First-principles data

Crystal; Case; Functional; Remark; Total electron-impact ionization cross section at 8 eV [Å²]; Total electron-impact ionization cross section at 10 eV [Å²]; Total electron-impact ionization cross section at 12 eV [Å²]; Total electron-impact ionization cross section at 15 eV [Å²]; Total electron-impact ionization cross section at 20 eV [Å²]; Total electron-impact ionization cross section at 30 eV [Å²]
gaseous MoCp(allyl); name: (allyl)(cyclopentadienyl)molybdenum; binary-encounter-Bethe (BEB) theory on Hartree-Fock orbitals with an ωB97M-V threshold; "not checked against measurements; Hartree-Fock's electronic state may differ from DFT's; a ground state's spin is unsure"; 0.271; 1.12; 2.77; 5.33; 10.3; 17.4
gaseous Ni(CO)3(NMe3); name: tricarbonyl(trimethylamine)nickel; binary-encounter-Bethe (BEB) theory on Hartree-Fock orbitals with an ωB97M-V threshold; "not checked against measurements; its ionization threshold is unsure; Hartree-Fock's electronic state may differ from DFT's"; 0.0673; 0.294; 0.663; 1.48; 4.60; 11.1
gaseous Hf(NMe2)2(OH)2; name: bis(dimethylamido)dihydroxohafnium; binary-encounter-Bethe (BEB) theory on Hartree-Fock orbitals with an ωB97M-V threshold; "not checked against measurements; Hartree-Fock's electronic state may differ from DFT's"; 0.0554; 0.559; 1.23; 3.01; 7.67; 14.9
gaseous Te(iPr)2; name: diisopropyltellurium; binary-encounter-Bethe (BEB) theory on Hartree-Fock orbitals with an ωB97M-V threshold; not checked against measurements; 0.216; 1.10; 2.34; 4.44; 9.16; 15.8